DFT results

trigonal CsScMnI6 (P312), +1.5% biaxial strain in the (0001) plane
functional: B1WC
magnetic moment: 0.56 μB/atom

rhombohedral ScNi2TaO6 (R3)
functional: AM05
magnetic moment: 0.01 μB/atom

orthorhombic FeVO4 (Cmmm)
functional: BLYP
remark: doubtful
magnetic moment: 0.27 μB/atom

CrMnAs2 (Pmn21), +0.5% biaxial strain in the (100) plane
functional: HSEsol
remark: doubtful: it relaxed to a cell whose proportions differ from the given one's by over 8%
magnetic moment: 1.75 μB/atom

trigonal Mn2Rh3Ge (P-3m1), at 6 GPa
functional: HSE
magnetic moment: 1.58 μB/atom

tetragonal CrHfF6 (I4/mmm), at 6 GPa
functional: N12
magnetic moment: 0.50 μB/atom

monoclinic In3TiSn2O6 (C2/c)
functional: r²SCAN
magnetic moment: 0.07 μB/atom

tetragonal Mn4Co2PbSi (P-4m2)
functional: r²SCAN
magnetic moment: 1.85 μB/atom

tetragonal NpAu2Ge2 (I4/mmm)
functional: GGA-PBEsol
remark: not the ground state
magnetic moment: 0.81 μB/atom

tetragonal rutile VO2, +1.2% shear strain between [110] and [001]
functional: r²SCAN
magnetic moment: 0.33 μB/atom

orthorhombic Co5GaC2 (Immm), -0.5% biaxial strain in the (001) plane
functional: r²SCAN
remark: doubtful: it relaxed to a cell whose proportions differ from the given one's by over 8%
magnetic moment: 0.00 μB/atom

orthorhombic Eu2BiSb2 (Immm), at 2 GPa
functional: GGA-PBEsol
magnetic moment: 2.72 μB/atom